First-principles data

(101̄0) rhombohedral InTeS₂ surface in R3̄m, 6.5 Å thick film
functional: DFT-HSE06
work function: 5.3 eV

monoclinic MnRu₄Ir in Pm
functional: DFT-PBEsol
density of states within about 0.4 eV of the Fermi level: 1.058 states/eV per atom
spin polarisation near the Fermi level: 1.97 %
largest spin moment on one atom: 1.620 μB
energy of mixing from MnIr5 and MnRu5 in the P2/m structure: -24.02 meV/atom

trigonal Cd₂HgSSe₂ in P3m1, Sb_Se (next to 1 Cd and 3 Hg), 1 of 8 replaced
functional: DFT-r2SCAN
lattice constant a: 4.279 Å
lattice constant c: 10.66 Å
mean distance from the doped site to its 4 nearest neighbours: 2.725 Å
change in volume per atom: 1.090 %

HfZr2N in R-3m, (11-20) surface, 8.0 Å film
functional: DFT-PBEsol
work function: 3.2 eV

Na3Tl2Br5 in C2/m, (100) surface, 18.9 Å film
functional: rev-vdW-DF2
remark: doubtful: it includes the strain energy of another functional's geometry
surface energy: 0.3 J/m²

tetragonal MnNiN₂ in I4̄2d
functional: DFT-PBEsol
formation energy: -0.2 eV per atom

monoclinic PdNiSi₂ in P2₁/m
functional: DFT-r2SCAN
formation energy: -0.5 eV per atom

monoclinic Y₆AsN₂S₂ in C2/m, Sc_Y (site 1 of 2), 1 of 24 replaced
functional: DFT-PBEsol
density of states within about 0.4 eV of the Fermi level: 0.373 states/eV per atom